| compound | space group | method | Voigt–Reuss–Hill shear modulus [GPa] | Hill-averaged Young's modulus [GPa] | ω_max(Γ) of the simulation cell [cm⁻¹] | ΔE_mix vs. I-42d AgInTe2 and I-42d LiInTe2 [meV atom⁻¹] | Poisson's ratio (Hill) | polycrystalline longitudinal elastic wave velocity v_l [km/s] |
|---|---|---|---|---|---|---|---|---|
| LiAgIn2Te4 | I-4, tetragonal | DFT-PBEsol | 12.16 | 32.54 | 325.8 | 0.644 | 0.338 | 3.025 |